Calculated properties

Task: estimate the r2SCAN meta-GGA result for Tl2Ge2O7 (space group C2/m).
Answer: V/N 13.8 Å3/atom

Q: What does r2SCAN meta-GGA give for SnB3O6 (space group P21/c)?
A: The bulk elastic modulus is 21 GPa.